DFT results

compound & symmetry & system & method & remark & result & experiment \\
\hline
monoclinic TiZn2Ag4GeTe8 & C2, no. 5 & - & r²SCAN & - & average nearest-neighbor distance at the 4-coordinate Te site 2.713 Å & - \\
cubic In7Te & Fm-3m, no. 225 & -0.8% uniaxial strain along [111] & HSE & - & computed band gap 0.00 eV & - \\
tetragonal Al5Co4Mo & P4/mmm, no. 123 & -3% biaxial strain in the (100) plane & HSE & doubtful: the average over energy may be far from the value at the Fermi level itself, and can even change the other way & DOS within ~0.2 eV of EF 0.231 states/eV per atom & - \\
tetragonal CsHBr2 & I4/mcm, no. 140 & +2.25% shear strain between [110] and [001] & HSE & - & CBM effective mass 0.37 m₀ & - \\
cubic ordered Zr0.75Ti0.25Se2 & P-43m, no. 215 & - & r²SCAN & doubtful & CBM effective mass 0.69 m₀ & - \\
Al3B5N5As3 & P3m1 & - & PET-MAD-S 1.6 (machine-learned potential) & doubtful: it includes the strain energy of another functional's geometry & formation energy per atom -0.09 eV per atom & - \\
stannite CdCu2GeSe4 & - & -4.5% biaxial strain in the (100) plane & HSE & - & computed direct band gap 0.855 eV; E(ε) − E(0) 20.89 meV/atom; ⟨σ∥⟩ (tension positive) -3.240 GPa & unstrained CdCu2GeSe4 (α, stannite type, I-42m): band gap = 1.29 eV \\
HfCuIr2Co2Al2 & P-4m2 & -3% biaxial strain in the (001) plane & BLYP & - & DOS within ~0.2 eV of EF 0.478 states/eV per atom & - \\
AgAl & Cmmm & - & LDA & doubtful: it includes the strain energy of another functional's geometry & formation energy per atom 0.07 eV per atom & - \\
tetragonal InLi2ICl2 & I-42m, no. 121 & - & PET-MAD-S 1.6 (machine-learned potential) & - & formation energy per atom -1.52 eV per atom & - \\
cubic In2Ti6O & Fm-3m, no. 225 & - & GGA-PBEsol & - & V/N 15.6 Å³ per atom & - \\
orthorhombic ZnHgMgTe3 & Imm2, no. 44 & - & GGA-PBEsol & - & CBM effective mass 0.07 m₀ & - \\
FeCo3Al2 & P4/mmm & - & r²SCAN & doubtful & spin polarisation near the Fermi level 10.46 % & - \\
cubic Cd12Ta & Im-3, no. 204 & - & MACE-MPA-0 (machine-learned potential) & - & shear modulus (VRH average) 11.47 GPa; E_Hill 32.06 GPa; elastic stiffness coefficient c11 67.96 GPa; elastic stiffness coefficient c12 44.48 GPa; elastic stiffness coefficient c44 11.29 GPa; Poisson's ratio (Hill) 0.398 & - \\
K2AgAuTe2 & P-6m2 & - & HSE & - & elastic stiffness coefficient c44 9.98 GPa; Poisson's ratio (Hill) 0.264; longitudinal sound velocity vl (polycrystalline) 2.944 km s⁻¹; transverse wave speed cT in a polycrystalline solid 1.666 km s⁻¹; θD from the mean sound velocity 173.3 K & - \\
Nb3C & Cmcm & - & r²SCAN & - & DOS within ~0.2 eV of EF 0.447 states/eV per atom & - \\
Mo4AuGeC2 & P-6m2 & -1.6% uniaxial strain along [11-20] & r²SCAN & - & V/N 13.5 Å³ per atom & - \\
trigonal Mg5CdSSe5 & P3m1, no. 156 & - & PET-MAD-S 1.6 (machine-learned potential) & - & bulk modulus 49 GPa & - \\
tetragonal Al4Cr & I4/m, no. 87 & spins alternating (001) planes & r²SCAN & - & DOS within ~0.4 eV of EF 0.418 states/eV per atom; largest atomic spin magnetic moment 2.908 μB; ΔE vs. ferromagnetic start -119.1 meV per Cr atom & - \\
tetragonal Mn2Ba2O5 & P4/mmm, no. 123 & - & r²SCAN & not the ground state & formation energy per atom -2.51 eV per atom & - \\
orthorhombic InTa7 & Cmmm, no. 65 & at 6 GPa & GGA-PBEsol & - & DOS within ~0.2 eV of EF 0.749 states/eV per atom & - \\
rhombohedral AcOH & R-3m, no. 166 & - & HSE & - & computed band gap 4.44 eV & - \\
ilmenite-type MgGeO3 & R-3 & -1.5% uniaxial strain along [1-100] & GGA-PBEsol & - & E(ε) − E(0) 2.120 meV/atom; σ_uniaxial (tensile > 0) -4.415 GPa & - \\
orthorhombic AlGaO3 & Pnma, no. 62 & - & MACE-MPA-0 (machine-learned potential) & - & formation energy per atom -2.49 eV per atom & - \\